Calculated properties

GaAl3O6 in R-3, (10-14) surface, ending in 4 O over GaAl3, from the bulk band edges by r²SCAN -> IP 7.27 eV
Y2Pt6Al(001) in C2/m, terminated by 3 Pt over Y by r²SCAN -> vacuum work function 4.61 eV
LiUN2(001) in I41/amd, terminated by N over LiU, from the bulk band edges by r²SCAN -> IP 2.06 eV
Rb2GeS3 in C2/m, N-for-S substitution, Wyckoff position 4g (0, 0.26, 0) by r²SCAN+rVV10 with HSE06 band edges -> number of unpaired electrons per defect of charge +2 1, number of unpaired electrons per defect of charge +1 0.00, number of unpaired electrons per defect of charge 0 1, number of unpaired electrons per defect of charge -1 0.00